With r2SCAN molecular dynamics, we obtain for the recoil ejection of HfF from the surface of fluorinated (-111)-oriented surface of monoclinic-phase HfO2 with fluorine at 18.3 atoms per square nanometre (kick along the outward normal to the group HfF as a whole with ligands that it shared with its neighbours, which has 3 Hf-O, 3 Hf-F and 1 F-Hf bonds to the surface and whose Hf lies 2.23 Å below the highest atom, 1.31 nm² cell at 0 K) (remark: not checked against measurements) an outward translational energy of desorbed HfF2O (estimated, 22.28 eV recoil) of 3.46 eV and an outward translational energy of desorbed HfF2O (estimated, 27.3 eV recoil) of 9.68 eV.